Calculated properties

a-InGaZnO4, O atom (bonded to 1 In and 2 Ga; 3.39 Å from the defect) at an O vacancy holding two H (charge +2; as one H on metal and a hydroxyl; the missing O was bonded to 3 In and 1 Zn; nearest metals Zn at 1.7 Å, In at 2.2 Å, In at 2.3 Å, In at 2.5 Å and Zn at 3.0 Å) by r2SCAN (remark: not checked against measurements; a learned potential made the glass; without the cell's charged background, about 0.2 eV higher per unit of positive charge; with the core hole its sign may differ) -> initial-state contribution to the O 1s binding energy shift from the average over O atoms in the defect-free film -0.23 eV, initial-state contribution to the O 1s binding energy shift, referenced to the same atom with no defect present 0.05 eV